Computed values

Q: What does PBEsol on HSE06 geometries give for Cu_{Hf} in ZrHfO₄ (Pc) (polar orthorhombic phase, Hf and Zr in alternate (001) planes, charge 0, spin 3/2, about C1 symmetry, nucleus: Zr with 7 O at 2.03 to 2.29 Å, 3.62 Å from the atom with the most spin) (remark: not checked against measurements; a lower, rearranged state exists; the sign means little, as η is near 1)?
A: The ⁹¹Zr quadrupole coupling constant C_Q is -20.5 MHz.

Task: estimate the HSE06 on r²SCAN geometries result for an O atom (bonded to 2 In and 1 Ga at 1.86 to 2.12 Å) (the lower in coupling of 2 such) in amorphous ternary oxide containing indium and gallium in a mole ratio of 2 to 1 (pristine, quenched model 2) (remark: such values missed their lab check; a learned potential made the glass).
Answer: NQCC C_Q for ¹⁷O 3.32 MHz

Task: estimate the HSE06 result for Sn on Y's site in cubic Y2O3 (Ia-3) (in its lowest form at each charge) (remark: not checked against measurements).
Answer: charge-state transition level (+/-) referenced to the VBM 4.04 eV, rate of change with pressure of E_T − E_V for the (+1/-1) level 50 meV/GPa and pressure coefficient of E_C − ε(+1/-1) -21 meV/GPa

Task: estimate the HSE06 (relaxed in HSE06) result for the nitrogen-on-oxygen substitutional defect in InGaZnO₄ (amorphous, 270 K/ps cooling) (nearest neighbors of the original O atom: Ga (1.87 Å), Zn (2.03 Å), Zn (2.05 Å), In (2.26 Å)) (remark: a learned potential made the glass; not checked against measurements, and a related check on crystals missed; one site in one model).
Answer: reaction energy E_r for occupying the vacant O site from ½N₂ (charge state going from 0 to -1, electron chemical potential at the CBM, negative if downhill) -0.47 eV and reaction energy E_r for occupying the vacant O site from ½N₂ (charge state going from +2 to -1, electron chemical potential at the CBM, negative if downhill) -0.01 eV

Q: What does optB88-vdW//r²SCAN+rVV10 give for the reaction [C4H9S]* + SiH2(NEt2)2 → NEt2* + [C4H9S]SiH2(NEt2) (SiH2(NEt2)2 = bis(diethylamino)silane) at a full inhibitor layer of butanethiol (bound by BuSH → C4H9S* + ½ H2; 5.9 per nm²), less one molecule per cell, on bare Mo(110) (1.54 nm² cell) (remark: not checked against measurements; from a constrained structure, not a true saddle)?
A: The saddle-point energy relative to the isolated reactants is 4.28 eV and the E_TS − E_IS, with the adsorbed state as initial state (IS) is 5.06 eV.

Task: estimate the ωB97X-V result for the transition structure for gas-phase silyl-group transfer between NiCl₂ and Si₂H₆ to form Ni(SiH₃)Cl and SiH₃Cl (S = 1 pathway).
Answer: interatomic distance R(Si-Cl) of the incipient bond 2.33 angstrom and Mayer bond order between the bond-forming Si and Cl atoms 0.66

Task: estimate the r2SCAN result for C_{O}–S_{O} in monoclinic HfO₂ (O site (3 × Hf, 2.04–2.14 Å) + O site (4 × Hf, 2.14–2.25 Å), q = 0) (remark: such values missed their lab check, which had only other elements; the frozen core may make Hf's shifts 10 to 20% too large).
Answer: Hf 4f initial-state CLS (binding-energy scale, perfect-crystal reference) of one atom at a distance of 2.1 Å from the defect centre -0.42 eV, Hf 4f initial-state CLS (binding-energy scale, perfect-crystal reference) of one atom at a distance of 2.6 Å from the defect centre 0.12 eV, initial-state Hf 4f core-level binding-energy shift relative to the perfect crystal (single atom 2.7 Å from the defect center, lower value of the 2 inequivalent sites at that distance) -0.37 eV, initial-state chemical shift of the hafnium 4f binding energy, referenced to the perfect lattice, for the atom with the higher value of 2 distinct kinds lying 2.7 Å from the centre of the defect 0.07 eV, Hf 4f initial-state CLS (binding-energy scale, perfect-crystal reference) of one atom at a distance of 2.9 Å from the defect centre -0.46 eV and Hf 4f initial-state CLS (binding-energy scale, perfect-crystal reference) of one atom at a distance of 4.0 Å from the defect centre 0.15 eV

Task: estimate the r2SCAN result for La_{Mg} in MgO (remark: this charge state isn't settled).
Answer: minimum La–O interatomic distance in charge state 0 2.31 angstrom and displacement of La from the lattice site in charge state 0 0.07 angstrom

Q: What does CCSD(T)//ωB97X-D3(BJ) give for the gas-phase EI fragmentation pathway BF₂(OH₂) + e⁻ → BF(OH₂) + F⁺ + 2e⁻ (remark: not checked against measurements; a ligand is only loosely held, with no true bond)?
A: The 0 K thermochemical threshold energy is 22.20 eV.

Q: What does HSE06 (relaxed in HSE06) give for V_OH defect (one H inside an O vacancy) in a-In-Ga-Zn-O with In:Ga:Zn = 10:1:1 (at E_F = E_CBM, against ½O₂ and ½H₂) (remark: a learned potential made the glass; not checked against measurements; some of its traps are shallow in r2SCAN, and may ionise in a larger cell)?
A: The std. dev. of formation energy over sites, q = -1 is 0.76 eV.

Task: estimate the PBEsol result for perovskite SrTiO3 with 1 C for Ti in 8 formula units (stress-free, space group P1, pseudocubic axes a ≤ b ≤ c) (remark: the same calculation in PBEsol on the r2SCAN+rVV10 structure missed its lab check).
Answer: ε_∞ along a 5.44, bb component of the electronic dielectric tensor 5.37 and optical permittivity ε_∞ along c 5.39

Task: estimate the rev-vdW-DF2//r²SCAN+rVV10 result for the reaction O(surface) + 2 HF(g) → 2 F(surface) + H2O(g) on initially bare α-quartz SiO2(0001), closed by siloxane bridges, after replacing 7.0 O per nm² by 2 F each (1.44 nm² cell) (remark: not checked against measurements; a rebuilt layer, which a real surface needn't reach).
Answer: coverage-averaged reaction energy, 0 → this coverage -1.30 eV and average reaction energy from 4.9 per nm² to this coverage -0.70 eV

Task: estimate the r2SCAN result for F on O's site in amorphous Ga-Zn oxide (Ga:Zn = 1:5) (at an O site originally bonded to Zn at 1.88 Å, Zn at 1.90 Å, Ga at 1.98 Å) (remark: a learned potential made the glass; not checked against measurements; one site in one model).
Answer: reaction energy E_r for occupying the vacant O site from ½F₂ (charge state going from 0 to +1, electron chemical potential at the CBM, negative if downhill) -4.40 eV and reaction energy E_r for occupying the vacant O site from ½F₂ (charge state going from +2 to +1, electron chemical potential at the CBM, negative if downhill) -4.58 eV

Task: estimate the harmonic transition-state theory on rev-vdW-DF2 result for SiBr₃N(CH₃)₂* → N(CH₃)₂* + SiBr₃* on hex. MoSi₂(101̄1) (Si-term.) (remark: this method missed its lab check on barriers; the surface itself rearranges; a lower path, on which other bonds change too, may exist).
Answer: log10 of the backward rate constant in site⁻¹ s⁻¹ at 300 °C and unit coverages -4.7

Q: What does HSE06 on r²SCAN+rVV10 geometries give for Ta in place of Ga at the 180° domain wall on (21-30) in wurtzite GaN (an IDB* with a kink every 2½ cells, whose step moves those kinks, charge +2, one defect per 87 Å² of wall) (remark: not checked against measurements; uncorrected for its images' field, which can attract the wall)?
A: The defect-to-DW binding energy (positive means attraction) is 0.197 eV and the absolute difference in defect energy between the two domains is 0.000 eV.

Q: What does rev-vdW-DF2 give for a parallel bilayer of GaS on H-MoTe2 in AbA AbbA stacking (stacking sequence read from the bottom up, capital letters denote anions, lattice-matched by strain) (remark: not checked against measurements; sensitive to the choice of valence shells)?
A: The energy relative to AbA BccB stacking is 74.95 meV per unit cell and the interlayer separation measured between the facing planes of atoms is 3.945 angstrom.

Q: What does HSE06 give for AgY (Pm3̄m) (r2SCAN-optimized geometry)?
A: The G/A (ballistic) across (001) is 0.540 ×10¹⁵ S/m², the G/A (ballistic) across (110) is 0.600 ×10¹⁵ S/m² and the G/A (ballistic) across (111) is 0.617 ×10¹⁵ S/m².

Q: What does HSE06 on r²SCAN+rVV10 geometries give for tetragonal (P42/nmc) ZrO2 with Mg on 3.12% of the cation sites and compensating vacancies on 1.56% of the O sites (clamped to the polar phase's (111) plane at +2% biaxial strain, in its own lowest orientation, one quasi-random Zr31MgO63 cell) (remark: not checked against measurements; the tetragonal cell is distorted, and is tetragonal only on average)?
A: The HOMO energy relative to the polar Pca2_1 film, anion-aligned is -0.12 eV and the CBM position referenced to the CBM of the polar Pca21 film, using anion alignment is 0.27 eV.

Task: estimate the ωB97M-V//r²SCAN+rVV10 result for gaseous GaH3 (remark: only r2SCAN+rVV10 has a lab check's verdict).
Answer: dimer formation energy from two monomers per dimer, negative if bound -1.11 eV

Q: What does HSE06 on r²SCAN+rVV10 geometries give for orthorhombic antipolar HfO₂ (space group No. 61, Pbca) containing tin on 12.5% of its cation sites (σ = 0, single SQS configuration, Hf₂₈Sn₄O₆₄) (remark: not checked against measurements)?
A: The highest occupied energy level vs. that of the polar Pca2_1 polymorph, aligned on the anions is -0.12 eV and the lowest unoccupied level relative to that of the polar Pca21 phase, aligned at the anions is -0.02 eV.

Task: estimate the r2SCAN result for an O vacancy with added H near the interface of amorphous HfO2 on amorphous InGa3Zn2O8 (0.7 Å into the amorphous InGa3Zn2O8 from interface 2) (remark: one site in one model; not checked against measurements).
Answer: energy released on binding a free H atom, with the defect in charge state +1 both before and after 3.28 eV

Q: What does rev-vdW-DF2 give for BH₂OC(CF₃)(CHC(CF₃)(O)) on Ru(0001)?
A: The change in zero-point energy upon adsorption is -0.16 eV, the net Bader charge of the adsorbate is -1.19 e, the ΔΦ upon adsorption (1 adsorbate per 1.59 nm²) is 0.18 eV and the largest harmonic frequency of the adsorbed species is 3031 1/cm.

Q: What does CCSD(T)//ωB97X-D3(BJ) give for the gas-phase dissociative ionization e⁻ + LaCl2(NHMe) → LaCl2 + NHMe⁺ (rearranged) + 2 e⁻ (remark: not checked against measurements)?
A: The 0 K thermochemical threshold energy is 9.94 eV.

Task: estimate the B2GP-PLYP-D3(BJ)//ωB97X-D3(BJ) result for the gas-phase dissociative electron attachment e⁻ + Hf(NH2)2(NMe2)2 → Hf(NH2)2(NMe2) + NMe2⁻ (remark: not checked against measurements).
Answer: 0 K thermochemical threshold energy 3.68 eV

Task: estimate the rev-vdW-DF2 result for a 5-atom Cu cluster on monolayer h-BN (lowest form found, unreacted with the surface) (remark: the same calculation in r2SCAN+rVV10 missed its lab check).
Answer: energy gain per atom on clustering of isolated adatoms (positive if clustering is favourable) 1.51 eV, detachment energy of one atom to an isolated adatom 1.83 eV, per-atom energy with the bulk metal as zero 1.73 eV, binding energy per atom relative to free atoms (positive = bound) 1.87 eV and fragmentation energy into adsorbed clusters of 3 and 2 atoms 1.71 eV

Q: What does r²SCAN-D4/SMD//B3LYP-D4 with no outer waters give for the aqueous conversion of [Zn(CH4N2S)(H2O)5]²⁺ (octahedral, singlet, ligand bound by 1 S) to [Zn(CH4N2S)(H2O)3]²⁺ (tetrahedral, singlet, ligand bound by 1 S) (balanced by liquid water; ligand, in any protonation state: thiourea) (remark: not checked against measurements)?
A: The Gibbs energy change under standard-state conditions at 25 °C is 15.8 kJ/mol.

Q: What does RPBE on r²SCAN+rVV10 geometries give for one Ga atom on a free-standing octahedral (1T) PtS₂ monolayer missing one S atom from its upper face (remark: not checked against measurements; a trap on the path costs more to leave; from below, a trap on the path costs more to leave)?
A: The ΔE‡ for downward passage through the sheet, relative to the landing site on the upper face is 1.70 eV and the activation energy for passing through the sheet from below, starting from the landing site is 1.50 eV.

Task: estimate the PBE0-D3(BJ)//ωB97X-D3(BJ) result for the gas-phase dissociative electron attachment e⁻ + MoCl5(OMe2) → MoCl4(OMe2) + Cl⁻ (remark: not checked against measurements).
Answer: 0 K thermochemical threshold energy -1.73 eV

Q: What does harmonic transition-state theory on RPBE//rev-vdW-DF2 give for the elementary step CCHCHC* → 2CHC* on the Ni(111) surface?
A: The log10 of the forward rate constant in s⁻¹ at 200 °C is -1.6, the log10 of the forward rate constant in s⁻¹ at 300 °C is 1.1, the log10 of the forward rate constant in s⁻¹ at 400 °C is 3.0 and the log10 of the backward rate constant in site⁻¹ s⁻¹ at 300 °C and unit coverages is 3.0.

Q: What does r²SCAN+SOC give for InAuSr (Pnma) (r2SCAN-relaxed structure, b < a < c)?
A: The v_F (Fermi-surface average) is 5.31 ×10⁵ m/s.

Q: What does r²SCAN+rVV10 with its own Born charges and ε∞ give for anatase TiO2 with 2 Sc for Ti and 1 W for Ti in 8 formula units (lowest arrangement found, stress-free, space group Cm, the ideal anatase cell's axes a ≤ b, single domain at 0 K and fixed strain) (remark: this method missed its lab check; a very soft mode makes the permittivity uncertain along one axis; functionals disagree over twofold along one direction; functionals disagree on whether it's polar; the cell is polar, so this may be a frozen ferroelectric's response)?
A: The a-axis static dielectric constant is 271, the ε_b(0) is 71.3 and the static ε_r along c is 20.4.

Task: estimate the B3LYP-D4/C-PCM with no outer waters result for [SeO₃(OH)]− in water (tetrahedral, S = 0).
Answer: length of the O–H bond to the most positive H atom 0.977 angstrom, ZPVE 58.6 kJ/mol and Se coordination number 4